Q: What does r²SCAN+rVV10 give for the reaction Hf(NEtMe)4 → Hf(NEtMe)3* + NEtMe* (dissociative adsorption) on bare Si(100), with buckled dimers (p(2×2)) (1.18 nm² cell) (remark: crowded by its periodic images; the saddle may be that of another motion)?
A: The ΔZPE‡ (transition state minus adsorbed state) is -0.04 eV and the ZPE correction to the apparent activation barrier, measured from the separated reactants is 0.02 eV.

Task: estimate the LAK on r²SCAN geometries result for an O atom (bonded to 2 In and 1 Zn; 3.74 Å from the defect) at interstitial H (charge +1; as a hydroxyl; nearest metals Zn at 2.3 Å, In at 2.6 Å, In at 2.7 Å, In at 2.9 Å and In at 2.9 Å) in amorphous 2:1:1 indium-gallium-zinc oxide (remark: such values missed their lab check; a learned potential made the glass).
Answer: C_Q (e²qQ/h) of ¹⁷O 3.89 MHz

Q: What does transition-state theory on HSE06-D3(BJ)//r²SCAN+rVV10 give for tricarbonyl(1,3-cyclohexadiene)ruthenium adsorbed on a full inhibitor layer of acetylacetone (enol) (bound by Hacac + NH2* → C5H7O2* + NH3; 3.4 per nm²) on a-Si3N4 with 4.3 NH2/nm² and 4.3 NH/nm² (1.16 nm² cell) (remark: not checked against measurements; one patch of a glass that a learned potential made; the slab has a lower form; with estimated vibrations)?
A: The log10 of the rate coefficient for molecular desorption in s⁻¹ at 150 °C is 12.0.

Task: estimate the HSE result for LaPd2Si2 in #139 (remark: not checked against measurements).
Answer: ballistic conductance per unit area across the (001) plane 0.737 ×10¹⁵ S/m², ballistic conductance per unit area across the (100) plane 0.522 ×10¹⁵ S/m², ballistic conductance per unit area across the (110) plane 0.507 ×10¹⁵ S/m², ballistic conductance per unit area across the (101) plane 0.581 ×10¹⁵ S/m², ballistic conductance per unit area across the (111) plane 0.540 ×10¹⁵ S/m² and ballistic conductance per area, mean over all planes 0.612 ×10¹⁵ S/m²

Q: What does LAK on r²SCAN geometries give for a Zn atom (bonded to 4 O; 2.74 Å from the defect) at interstitial H (charge -1; as H on metal; nearest metals Zn at 1.7 Å, In at 2.0 Å, Zn at 2.7 Å, In at 2.8 Å and In at 3.2 Å) in amorphous In-Zn-O with In:Zn = 2:1 (remark: such values missed their lab check; a learned potential made the glass; usually not the lowest form at this charge)?
A: The ⁶⁷Zn quadrupolar coupling constant C_Q is 33.2 MHz.

Task: estimate the optB88-vdW//r²SCAN+rVV10 result for the reaction O-H* + Mo(PhEt)2 → O-Mo(PhEt)(PhEt·H)* (Mo(PhEt)2 = bis(ethylbenzene)molybdenum) on hydroxylated monoclinic ZrO2(-111), with 4.5 bridging OH per nm² (1.33 nm² cell) (remark: r2SCAN+rVV10 missed its lab check on barriers; a lower path may exist).
Answer: activation barrier relative to the adsorbed state 1.28 eV and ΔETS (vs. separated reactants) 0.03 eV

Task: estimate the r²SCAN+SOC result for IrIn2 in #70 (r2SCAN structure, axes a < b < c).
Answer: ρ₀λ product along a (constant mean free path approximation) 13.1 ×10⁻¹⁶ Ω m², resistivity–mean free path product for transport along b, constant-λ approximation 17.0 ×10⁻¹⁶ Ω m², ρλ along the c axis at constant λ 18.1 ×10⁻¹⁶ Ω m² and resistivity-mean free path product ρλ in the constant-λ approximation (from the orientationally averaged conductivity) 15.8 ×10⁻¹⁶ Ω m²

Q: What does HSE06 on r²SCAN geometries give for crystalline InGaZnO4 (R3m) at a substitutional Ti doping level of 1.4×10²¹/cm³ (In-site fraction 11.1%) (crystal with Ga and Zn in separate layers, periodic array of neutral dopants, at the undoped r2SCAN lattice, no spin-orbit coupling) (remark: not checked against measurements)?
A: The energy shift of the top of the valence band on doping, with the cores of the host atoms lined up is 0.008 eV, the spectral weight PKm(k) of the valence band edge state is 97 %, the Ti contribution to the valence band maximum is 0.1 % and the Ev(minority spin) − Ev(majority spin) is 0.000 eV.

Task: estimate the DD-PBE0 on HSE06 geometries result for N on O's site next to a vacancy of O in wurtzite ZnO in P63mc (charge +2, spin 1/2, about Cs symmetry, nucleus: O with 4 Zn at 1.96 to 2.00 Å, 3.17 Å from the atom with the most spin, mean of 2 alike).
Answer: Fermi contact hyperfine coupling a_iso of ¹⁷O -11.6 MHz, ¹⁷O axial hyperfine parameter b with A∥ = a + 2b -8.52 MHz, ¹⁷O CQ -0.89 MHz and spin-up minus spin-down electron count in the atom's Voronoi cell 0.049 electrons

Task: estimate the LAK on r²SCAN geometries result for an In atom (bonded to 5 O; 3.74 Å from the defect) at an O vacancy holding one H (charge +1; as H on metal; the missing O was bonded to 1 In, 1 Ga and 1 Zn; nearest metals In at 2.1 Å, Zn at 2.4 Å, Ga at 3.3 Å, In at 3.5 Å and Zn at 3.7 Å) in low-density a-InGaZnO4 model with ρ = 5.24 g·cm⁻³ (remark: such values missed their lab check, which had only other elements; a learned potential made the glass; includes a lasting rearrangement of the glass).
Answer: ¹¹⁵In NQCC (C_Q) 250 MHz

Q: What does DD-r²SCAN give for a Fe substitutional (Fe_Ge) in Ge (net spin 2 μB at charge 0 and 3 μB at charge -1, in a metastable form at charge -1) (remark: the spin is unsure; may be a broken-symmetry spin state; a lower electronic state was found; depends on the cell's size; such values missed their lab check)?
A: The emission linewidth at 0 K for electron capture by the 0 charge state is 0.05 eV and the spectral width of the emission at T = 0 K (h⁺ capture, initial q = -1) is 0.02 eV.

Q: What does ωB97M-V//ωB97X-D3(BJ) give for the gas-phase dissociation Mn(MeCp)(CO) → Mn(MeCp) + CO (remark: not checked against measurements)?
A: The BDE(0 K) is 0.67 eV.

Q: What does r²SCAN give for a substitutional nitrogen impurity (N_O) in an amorphous oxide of In and Zn in the atomic ratio 1:3 (charge -1, as a nitride ion, with N bonded to Zn at 1.89 Å, Zn at 1.92 Å, Zn at 2.04 Å, In at 2.12 Å) (remark: a learned potential made the glass)?
A: The highest harmonic frequency from a partial Hessian of the defect atoms only is 670 cm-1 and the QTAIM charge of that N atom is -1.49 e.

Q: What does ωB97M-V/SMD//B3LYP-D4 with 12 explicit outer waters and a learned potential's vibrations give for the aqueous conversion of [Hf(SO4)2(H2O)4] (dodecahedral, singlet, ligand bound by 4 sulfuryl O) to [Hf(SO4)2(H2O)6] (square antiprismatic, singlet, ligand bound by 2 sulfuryl O) (balanced by liquid water; ligand, in any protonation state: sulfate) (remark: not checked against measurements; unsure by about 10 kJ/mol)?
A: The standard Gibbs energy difference (products − reactants) at 25 °C is 34.0 kJ mol⁻¹.

Task: estimate the RPBE ΔSCF on r²SCAN+rVV10 geometries result for a surface Rh atom (bonded to 9 Rh, and to Zn of the adsorbate; level with the adsorbate-free surface's top heavy atom; one of 3 alike) beside reacted ZnEt2 (split into C2H5Zn (on Rh) and C2H5 (on Rh)) on clean Rh(111) (coverage 1.01 per nm²) (remark: its lab check passed, but had no case like this; other products may be lower).
Answer: binding energy of the Rh 3d5/2 photoemission line (zero at the Fermi level, calibrated using one measured line) 306.80 eV and Rh 3d5/2 binding energy shift relative to the substrate peak -0.42 eV

Q: What does r²SCAN+rVV10 give for layered hexagonal GaN co-doped with 12.5 cat% Zn and 12.5 cat% Hf, held flat (stress-free, one quasi-random Ga36Zn6Hf6N48 cell) (remark: not checked against measurements)?
A: The a-axis length is 3.365 Å and the unit-cell parameter c is 4.703 Å.